Simulation summary

| Compound | Space group | System | Theory | Remark | Result |
|---|---|---|---|---|---|
| cubic GaN | F-43m | Ga-site Y at the (111) ISF, charge state 0 | r2SCAN | not checked against measurements | segregation energy (on the site nearest the fault plane, negative if bound) -0.155 eV; change in the fault energy per 1% of sites (estimated for a dilute random solution) -6.5 mJ/m² |
| beta-N<sub>4</sub>Si<sub>3</sub> | P6<sub>3</sub>/m | N antisite on the Si site, charge -1, C1 symmetry, local vibrational mode: the highest of 2 found about its light atoms, mainly a stretch of N-N | r2SCAN | the defect has a further local mode, which wasn't calculated; may lie within the host's longitudinal optical band | share of the mode's kinetic energy (on the defect's N) 0.34; share of the mode's kinetic energy (on an N 1.33 Å from the defect's N) 0.29; angle of the motion from the c axis (for the defect's N) 38 degrees |
| Ar–Ge pair (neutral atoms, isolated) | - | unrestricted formalism, lowest electronic state obtained | scalar-relativistic r2SCAN | - | expectation value of S² (0.2 Å apart) 6.01; expectation value of S² (0.25 Å apart) 2.00; expectation value of S² (0.3 Å apart) 2.00; expectation value of S² (0.35 Å apart) 0.00; expectation value of S² (0.4 Å apart) 0.00; expectation value of S² (0.45 Å apart) 2.01 |
| gaseous GaBr2(CO) | - | name: dibromo(carbonyl)gallium | ωB97M-V//ωB97X-D3(BJ) | not checked against measurements | adiabatic electron affinity (the anion is in loosely held pieces) 3.14 eV |
| Ni-substituted polar orthorhombic HfO<sub>2</sub> with Ni on 9.38% of cation sites and 4.69% of the O sites vacant to compensate it | - | fully relaxed, single Hf<sub>29</sub>Ni<sub>3</sub>O<sub>61</sub> SQS | r2SCAN+rVV10 | not checked against measurements | mean optical permittivity 4.71 |
| 4H-SiC(11-20) slab with H atoms on the remaining surface sites | - | band of the Si-H stretch of SiH bonded to three C (mixed with the Si-H stretch of SiH3 bonded to C; the lower in wavenumber of 2 such; 2 modes per cell) at the reacting site after the step SiH4(g) → SiH3* + H* (at two bonded surface atoms (bare Si and bare C)), in-plane cell area of 1.1 nm² | rev-vdW-DF2 | the product may have lower forms | mean length of the stretching bonds 1.501 Å |
| reaction MoOCl4(g) + 1/2 (CH3)3CNH2(g) → Mo(s) + 1/2 CH3CN(g) + CO(g) + 4 HCl(g) | - | - | rev-vdW-DF2 | this method missed its lab check, putting depositions too far uphill | electronic reaction energy 3.95 eV; reaction free energy with each gas at 1 bar (200 °C) 0.75 eV; reaction free energy with each gas at 1 bar (300 °C) 0.18 eV; reaction free energy with each gas at 1 bar (400 °C) -0.38 eV |
| InGaZnO<sub>4</sub> in a low-density amorphous state at 5.24 g/cm³ | - | O atom (bonded to 2 In and 2 Ga; 3.15 Å from the defect) at an O vacancy holding two H (charge +2; as one H on metal and a hydroxyl; the missing O was bonded to 2 Ga and 1 Zn; nearest metals Ga at 1.9 Å, Ga at 1.9 Å, Zn at 2.6 Å, In at 3.6 Å and Ga at 3.8 Å) | HSE06 on r2SCAN geometries | such values missed their lab check; a learned potential made the glass | quadrupole coupling C_Q of ¹⁷O 3.36 MHz |
| ZnO | P63mc | wurtzite structure, in shear on (11-22) along [11-2-3], other stresses relaxed | PBEsol | - | true shear stress (at 17.5% shear strain) 5.82 GPa; true shear stress (at 18.4% shear strain) 5.64 GPa; true shear stress (at 19.2% shear strain) 5.31 GPa; true shear stress (at 21% shear strain) 1.11 GPa |
| fluorinated monoclinic ZrO<sub>2</sub>(001) at 7.5 bridging F per square nanometre, following adsorption of 0.9 HF per square nanometre | - | surface area of 1.07 nm² per cell | r2SCAN+rVV10 | - | mean Bader charge (added H bonded to 1 O) 0.63 e; mean H-O bond length (added H bonded to 1 O) 0.966 Å |
| Sc,Nb-codoped polar orthorhombic ZrO<sub>2</sub> (Pca2₁) with 3.12% Sc and 3.12% Nb on the cation sites | - | fully relaxed, single Zr<sub>30</sub>ScNbO<sub>64</sub> SQS | r2SCAN+rVV10 | - | volume per cation site 33.77 Å³; mean polar displacement of the anions from their fluorite sites 0.288 Å |
| CH<sub>3</sub>/Si(100) adsorption system, bare p(2×2) substrate with buckled dimers | - | molecularly adsorbed at 0.85 per nm² | rev-vdW-DF2//r2SCAN+rVV10 | the same calculation in r2SCAN+rVV10 missed its lab check | adsorption energy (negative if bound) -3.01 eV |
| polar orthorhombic (Pca21) ZrO2 with Bi on 6.25% of the cation sites and compensating vacancies on 1.56% of the O sites | - | stress-free, one quasi-random Zr30Bi2O63 cell, single domain, axis 1 the long one and 3 along the polarization as counted from fluorite | LDA | not checked against measurements | elastic constant C11 368 GPa; elastic constant C22 360 GPa; elastic constant C33 351 GPa; elastic constant C23 126 GPa; elastic constant C13 121 GPa; elastic constant C12 152 GPa |
| gaseous GeMe3(OCH2CF3) | - | name: trimethyl(2,2,2-trifluoroethoxy)germane | ωB97X-D3(BJ) | - | zero-point energy 4.322 eV |
| slab model of the orthorhombic Pbcn Hf<sub>0.5</sub>Zr<sub>0.5</sub>O<sub>2</sub> (100) surface (free-standing, 6 cation layers) | - | 1 H<sub>2</sub>O adsorbed on each side of the slab per 30 Å² cell, Hf and Zr on alternating planes, indexed to a 4.9 × 5.7 × 5.2 Å bulk cell | r2SCAN+rVV10 | not checked against measurements | mean bond length of O bound to 2 cations (at the surface) 1.98 Å; mean Bader charge of O bound to 2 cations (at the surface) -1.22 e; mean bond length of O bound to 3 cations (at the surface) 2.10 Å; mean Bader charge of O bound to 3 cations (at the surface) -1.33 e; mean bond length of OH bound to 1 cation (at the surface) 2.13 Å; mean Bader charge of OH bound to 1 cation (at the surface) -0.72 e |
| gaseous SrCp2⁺ | - | doublet, cation of: bis(cyclopentadienyl)strontium | ωB97X-D3(BJ) | - | Hirshfeld charge on the Sr atom 0.83 e; least positive Hirshfeld charge on one cyclopentadienyl ligand -0.16 e; most positive Hirshfeld charge on one cyclopentadienyl ligand 0.33 e; Hirshfeld spin population on the Sr atom 0.03; lowest Hirshfeld spin population on one cyclopentadienyl ligand 0.12; highest Hirshfeld spin population on one cyclopentadienyl ligand 0.84 |
| Heusler CuRh<sub>2</sub>Sn | - | - | r2SCAN with spin–orbit coupling | not checked against measurements | ballistic conductance per area (across the (001) plane) 0.580 ×10¹⁵ S/m²; ballistic conductance per area (across the (110) plane) 0.531 ×10¹⁵ S/m²; ballistic conductance per area (across the (111) plane) 0.550 ×10¹⁵ S/m²; ballistic conductance per area (mean over all planes) 0.551 ×10¹⁵ S/m² |
| reaction CH* → C* + H* on Ru/Si-terminated CsCl-type RuSi(110) | - | - | RPBE//rev-vdW-DF2 | the surface itself rearranges | activation barrier from the adsorbed reactant 1.19 eV |
| amorphous Ta<sub>2</sub>O<sub>5</sub> with 4.7 OH/nm² | - | reaction O-H* + HfCl4 → O-HfCl3* + HCl at a full inhibitor layer of aniline (bound by aniline + OH* → C6H6N* + H2O; 3.9 per nm²), less one molecule per cell,, 1.27 nm² surface unit cell, gas-phase pressure of 10 Pa | transition-state theory on rev-vdW-DF2//r2SCAN+rVV10 | not checked against measurements; one patch of a glass that a learned potential made; the slab has a lower form; with estimated vibrations | log10 of the net rate per site in s⁻¹, ignoring competing reactions (150 °C) 0.3; log10 of the net rate per site in s⁻¹, ignoring competing reactions (250 °C) 0.1; log10 of the net rate per site in s⁻¹, ignoring competing reactions (350 °C) -0.1 |
| gold cluster (n = 6) on a bare TiN(100) substrate | - | energetically preferred flat adsorption geometry | r2SCAN+rVV10 | - | shortest Au-Au distance within the cluster 2.62 Å; shortest distance to a surface Ti atom 2.64 Å; net Bader charge on the cluster -1.75 e; net Hirshfeld spin moment on the cluster 0.0 μB; adhesion energy against the free cluster frozen in this shape (positive if bound) 7.44 eV |
| Zn-site-doped ZnO (P63mc, [Ta]/([Ta]+[Zn]) = 2.78%, N_Ta = 1.2×10²¹ cm⁻³) | - | periodic impurity array (q = 0), undoped r2SCAN latt. params., site sym. 3m, w/o SOC | LAK on r2SCAN geometries | not checked against measurements; its carriers are neither clearly free nor bound | shift of the valence band edge on doping (aligned at the host's cores) -0.035 eV; spectral weight kept by the valence band edge 77 %; share of the valence band edge on Ta 0.1 % |
| formation of [Ga(NH<sub>3</sub>)<sub>3</sub>(H<sub>2</sub>O)<sub>3</sub>]³⁺ from [Ga(NH<sub>3</sub>)<sub>2</sub>(H<sub>2</sub>O)<sub>4</sub>]³⁺ and NH<sub>3</sub> in water with loss of H<sub>2</sub>O | - | - | r2SCAN-D4/SMD//B3LYP-D4 with no outer waters | the same calculation in ωB97M-V/SMD missed its lab check; the method's mean absolute error on like measurements is 8.8 log units | log10 of the binding constant at 25 °C 6.2 |
| RuAl | Pm-3m | free-standing 1.04 nm thick (100) film, 7 atomic layers, both faces Al-terminated, 300 K, current along [011] | PBEsol + non-self-consistent spin-orbit coupling on rescaled r2SCAN geometries | not checked against measurements | ballistic conductance per width (Fermi level shifted by -0.2 eV) 14.0 G₀/nm; ballistic conductance per width (Fermi level shifted by -0.1 eV) 12.8 G₀/nm; ballistic conductance per width (Fermi level shifted by +0.1 eV) 8.37 G₀/nm; ballistic conductance per width (Fermi level shifted by +0.2 eV) 7.88 G₀/nm |
| amorphous Al<sub>2</sub>O<sub>3</sub> with 7.2 OH/nm² | - | reaction [C8H17S]* + MoCl5 → Cl* + [C8H17S]MoCl4 at a full inhibitor layer of 1-octanethiol (bound by OctSH + OH* → C8H17S* + H2O; 4.5 per nm²), less one molecule per cell,, 1.11 nm² surface unit cell, gas-phase pressure of 10 Pa | transition-state theory on optB88-vdW//r2SCAN+rVV10 | not checked against measurements; from a constrained structure, not a true saddle; in the adsorbed product the ligand only bridges to the surface; one patch of a glass that a learned potential made; the slab has a lower form; the true top may be higher; with estimated vibrations | log10 of the net rate per site in s⁻¹, ignoring competing reactions (250 °C) 2.7; log10 of the net rate per site in s⁻¹, ignoring competing reactions (400 °C) 1.6; log10 of the net rate per site in s⁻¹, ignoring competing reactions (550 °C) 0.9 |